Simulation summary

Ti3Al (0001) (P63/mmc) on a Cu3Al (001) (Pmmn) substrate by r2SCAN+rVV10 => work of separation 3.73 J/m², shortest distance across 2.48 Å, contact potential -0.48 eV
Au (111) (Fm-3m) on a ScB12 (111) (Fm-3m) substrate by r2SCAN+rVV10 => work of separation 2.82 J/m², shortest distance across 2.17 Å, contact potential 0.05 eV
MgAg (100) (Pm-3m) on a Bi12SiO20 (100) (I23) substrate by r2SCAN+rVV10 (remark: this method failed a lab check: work of separation) => work of separation 2.07 J/m²
R32 Ni3Se2(10-11) on Cmcm ZrSi2(010) by r2SCAN+rVV10 => work of separation 2.34 J/m², shortest distance across 2.25 Å
Pnma SrZnO2(001) on P-6m2 InSe(0001) by r2SCAN+rVV10 => work of separation 0.46 J/m², shortest distance across 2.95 Å, interface dipole 0.02 eV
Cs2HgO2 (101) (I4/mmm) on a Bi2In4S9 (100) (P21/m) substrate by r2SCAN+rVV10 => work of separation 0.38 J/m², shortest distance across 2.07 Å, interface dipole -2.10 eV
Au (111) (Fm-3m) on a La (0001) (P63/mmc) substrate by r2SCAN+rVV10 => work of separation 2.98 J/m², shortest distance across 2.96 Å, contact potential 1.88 eV
F-43m SiC(111)B on P63/mmc WS2(0001) by r2SCAN+rVV10 => work of separation 0.60 J/m², shortest distance across 2.31 Å, interface dipole 0.60 eV
NaBr (100) (Fm-3m) on a CaPtF6 (11-20) (R-3) substrate by r2SCAN+rVV10 => work of separation 0.39 J/m², shortest distance across 2.18 Å, interface dipole -0.58 eV
Tl (0001)/B-terminated aluminium diboride-type NbB2 (0001) by r2SCAN+rVV10 => work of separation 1.47 J/m², work of adhesion (at most twice the metal's surface energy) 0.94 J/m², contact angle 0 degrees, spacing 2.56 Å
Fm-3m Ni(100) on Fm-3m TaC(100) by r2SCAN+rVV10 => work of separation 3.49 J/m², shortest distance across 1.93 Å, contact potential 1.42 eV
Al (111) (Fm-3m) on a Sn (100) (I41/amd) substrate by r2SCAN+rVV10 => work of separation 1.21 J/m², shortest distance across 2.85 Å, contact potential 0.05 eV
Cu(111) on NbN(001) (rock salt structure) by r2SCAN+rVV10 => work of separation 2.08 J/m², work of adhesion (at most twice the metal's surface energy) 2.08 J/m², contact angle 83 degrees, spacing 2.40 Å
Ag (001)/Ti-terminated aluminium diboride-type TiB2 (0001) by r2SCAN+rVV10 => work of separation 3.16 J/m², work of adhesion (at most twice the metal's surface energy) 2.59 J/m², contact angle 0 degrees, spacing 2.28 Å
AgGaTe2 (110) (I-42d) on an AgAlTe2 (110) (I-42d) substrate, coincidence cell 4 by r2SCAN+rVV10 => work of separation 0.33 J/m², shortest distance across 2.48 Å, interface dipole -0.06 eV
Ag3PO4 (110) (P-43n) on a ZnGa2O4 (110) (Fd-3m) substrate by r2SCAN+rVV10 => work of separation 1.33 J/m², shortest distance across 1.94 Å, interface dipole -1.53 eV